{"compound": "CdCsF2I", "space_group": "No. 47", "system": "under biaxial strain of -1% in the (001) plane", "method": "PBE", "volume [Å³ per atom]": 27.4}
{"compound": "TiZrHf2O8", "space_group": "No. 21", "system": "+1.5% equibiaxial strain in (001), other strain components zero", "method": "PBEsol", "energy relative to the unstrained cell [meV/atom]": 7.126, "mean in-plane stress, positive in tension [GPa]": 5.549}
{"compound": "WVSe2Te2", "space_group": "No. 156", "system": "in the unit cell of TaWSe2Te2", "method": "PBE", "magnetic moment [μB per atom]": 0.15}
{"compound": "Pb2SeTe", "space_group": "No. 31", "method": "r2SCAN", "electron effective mass [electron masses]": 0.16}